First-principles data

r²SCAN gives orthorhombic W₃VCN in #44 an electronic density of states near the Fermi level (within about 0.2 eV) of 0.375 states/eV per atom. MACE-MPA-0 (machine-learned potential) predicts that trigonal HfNbSi₂C₄ in #156 has an atomic volume of 13.0 Å³ per atom. TM gives Rb2GeF4Br2 in I4/mmm an E_form of -2.32 eV per atom. HSE predicts that tetragonal BSi₂P in #122 (at a pressure of 4 GPa) has a computed minimum direct band gap of 0.968 eV.